Rb2SrCdAs2 (rubidium strontium cadmium arsenide) in P-4m2, no. 115 | MS2 | calculated lowest direct bandgap: 0.803 eV
InNb4GeN2 in P-6m2, no. 187 | optB86b-vdW | density of states within about 0.2 eV of the Fermi energy: 0.475 states/eV per atom
Sr2TiRuO6 (strontium titanium ruthenium oxide) in I4/m, no. 87, external pressure of 20 GPa | SevenNet-l3i5 (machine-learned potential) | min. optical phonon freq. at Γ (imag. as negative): 82.08 cm-1
TaTi3Ge2 (tantalum titanium germanide) in I4mm, no. 107 | PET-OMAD-S (machine-learned potential) | average volume per atom: 15.8 A^3/atom